| Compound | Space group | Functional | Result | experimental value |
|---|---|---|---|---|
| AlCrO7V | No. 4 | r²SCAN | magnetization M 0.00 μ_B/atom | - |
| aluminum oxyfluoride (AlOF) | No. 62 | GGA-PBE | calculated lowest direct bandgap 5.06 eV | - |
| Ge2InLa2 | No. 127 | GGA-PBEsol | E_f -0.80 eV/atom | - |
| CmTaO4 | C2/c | r²SCAN | E_f -3.42 eV/atom | - |
| K2MoO6W | No. 12 | r2SCAN+U | magnetization M 0.10 μ_B/atom | - |
| CsS2V | No. 122 | GGA-PBE | average volume per atom 30.4 Å³ per atom | - |
| CuMnF4 | Pmc21 | r2SCAN+rVV10 | highest magnetic moment on any atom 4.11 Bohr magnetons; μ_0M_s 0.00 T; lowest energy among non-FM spin configurations, referenced to FM -25 meV per magnetic atom | - |
| delafossite silver chromite | No. 166 | r2SCAN+U | E_f -1.65 eV/atom | - |
| Cu2GaGeY2 | No. 187 | r²SCAN | average volume per atom 19.1 Å³ per atom | - |
| corundum-type lutetium sulfide | - | r²SCAN | D_calc 6.26 g cm⁻³; ΔE vs. competing phases 16 meV/atom; energy of cohesion 5.81 eV/atom | density 6.26 g/cm³ (rhombohedral, 298 K) |
| B6TaV2 | No. 191 | r²SCAN | B_0 301 GPa | - |
| TiOBr | Pmmn | GGA-PBE | magnetization M 0.00 μ_B/atom | - |
| CoCuO5P | No. 15 | r2SCAN+U | D_calc 4.50 g cm⁻³ | - |
| CoFeS4 | No. 14 | r²SCAN | magnetization M 0.17 μ_B/atom | - |
| yttrium oxyhydroxide (YO(OH)) | No. 29 | r2SCAN+rVV10 | E_f -2.90 eV/atom | - |
| Ba(OH)F·2H2O | No. 129 | r2SCAN+rVV10 | D_calc 3.36 g cm⁻³; ΔE vs. competing phases 4 meV/atom; energy of cohesion 4.12 eV/atom | - |